DFT results

We ran HSE03 on Sc₂In₃YN₆ (P3m1, trigonal) and found that its V/N is 12.5 A^3/atom.
When La₂NiCdO₆ (R3̄, rhombohedral) (R3̄-type order, 50% pairs of dissimilar atoms) is calculated with DFT-r2SCAN, the V/N is 12.9 A^3/atom.